Within DFT (PBEsol), In4AsSb3 [Pmm2] (-2% biaxial strain in the (001) plane) is found to have a strain energy per atom of 5.288 meV atom⁻¹ and an average in-plane stress (tensile positive) of -1.313 GPa.